Formula & Symmetry & Case & Functional & Remark & Result \\
\hline
C40 niobium digermanide & - & after r2SCAN structural relaxation & HSE06 & - & a-axis ρ₀λ figure of merit in the constant-mean-free-path approximation 17.9 ×10⁻¹⁶ Ω m²; ρ₀λ product along c (constant mean free path approximation) 18.1 ×10⁻¹⁶ Ω m²; resistivity-mean free path product ρλ in the constant-λ approximation (from the orientationally averaged conductivity) 17.9 ×10⁻¹⁶ Ω m² \\
ScCuSi & P-62m & r2SCAN structure & r²SCAN & - & a-axis ρ₀λ figure of merit in the constant-mean-free-path approximation 62.1 ×10⁻¹⁶ Ω m²; ρ₀λ product along c (constant mean free path approximation) 27.4 ×10⁻¹⁶ Ω m²; resistivity-mean free path product ρλ in the constant-λ approximation (from the orientationally averaged conductivity) 43.7 ×10⁻¹⁶ Ω m² \\
BaMgSi & P4/nmm & after r2SCAN structural relaxation & r²SCAN & its Fermi surface is small, so slight doping could change this greatly & a-axis ρ₀λ figure of merit in the constant-mean-free-path approximation 125 ×10⁻¹⁶ Ω m²; ρ₀λ product along c (constant mean free path approximation) 276 ×10⁻¹⁶ Ω m²; resistivity-mean free path product ρλ in the constant-λ approximation (from the orientationally averaged conductivity) 153 ×10⁻¹⁶ Ω m² \\
Mg$_{2}$Cu & Fddd & a < b < c axis setting & LAK & not checked against measurements & a-axis ρ₀λ figure of merit in the constant-mean-free-path approximation 12.2 ×10⁻¹⁶ Ω m²; ρλ along the b axis at constant λ 14.3 ×10⁻¹⁶ Ω m²; ρ₀λ product along c (constant mean free path approximation) 17.6 ×10⁻¹⁶ Ω m²; direction-averaged ρ₀λ product (constant mean free path approximation) 14.4 ×10⁻¹⁶ Ω m² \\